Calculated properties

1. MgZnPb2Br8 [C2/m, #12]: OFR2 (remark: doubtful: it includes the strain energy of another functional's geometry) energy of mixing from MgPbBr4 and ZnPbBr4 in the P2/m structure 0.593 meV/atom
2. CoB2 [Pmmn]: PBEsol energy of formation -0.17 eV per atom
3. SrHfO3 (strontium hafnium oxide) [Cmcm, #63], +1.5% biaxial strain in the (010) plane: r2SCAN+D3(BJ) mean electronic relative permittivity 4.075, long-wavelength refractive index (mean over directions) 2.019
4. Ra2LaMoO6 [Fm-3m, #225], -1.5% biaxial strain in the (001) plane, other dimensions held: SCAN+rVV10 density of states within about 0.2 eV of the Fermi level 0.383 states/eV per atom, energy relative to the unstrained cell 8.572 meV/atom, mean in-plane stress, positive in tension -5.565 GPa
5. CaFeO4 [I-4], on the lattice of CaRuO4: PBEsol+SOC largest spin moment on one atom 1.179 μB, largest orbital moment on one atom, in size 0.022 μB
6. InGaAlN3 [P3m1, #156]: PBEsol elastic constant C33 360.4 GPa, elastic constant C44 66.85 GPa, Poisson's ratio (Hill average) 0.289, Vickers hardness (empirical estimate) 12.44 GPa, longitudinal speed of sound in a polycrystal 7.002 km/s, transverse speed of sound in a polycrystal 3.811 km/s
7. BaFe2C2 [I4/mmm], +3% biaxial strain in the (001) plane, other dimensions held: revTPSS computed band gap 0.00 eV
8. AlBAs2 [R3m, #160], -3% uniaxial strain along [1-100]: WC (remark: doubtful: the gap is so narrow that the bands may be crossed or inverted) computed smallest direct gap 0.459 eV